Computed values

r2SCAN meta-GGA predicts that the (Hf(Si)–H(i)) defect complex in quartz (silicon dioxide) (space group P3221, No. 154) (charge -1, atom: Si with 4 O at 1.63 to 1.67 Å and 1 H at 1.77 Å, 1.8 Å from the defect) has a Si Bader charge q (ground state) of 3.19 e and a Bader charge difference Δq of Si (defective minus pristine crystal) of -0.04 e.